Simulation summary

[MACE-MPA-0 (machine-learned potential)] AlInCdO₄ (R3m): arithmetic mean of the Voigt and Reuss shear moduli = 42.13 GPa, polycrystalline Young's modulus (Hill) = 115.1 GPa, C11 = 198.4 GPa, C12 = 103.5 GPa, C13 = 107.8 GPa, C33 = 273.1 GPa
[rev-vdW-DF2] AlN (P-6m2): arithmetic mean of the Voigt and Reuss shear moduli = 49.41 GPa, polycrystalline Young's modulus (Hill) = 128.0 GPa, C11 = 395.7 GPa, C12 = 273.9 GPa, C13 = 32.68 GPa [lab value: AlN (P63mc): shear modulus 126 GPa (ceramic, hot-pressed), Young's modulus 330 GPa (substrate ceramic)]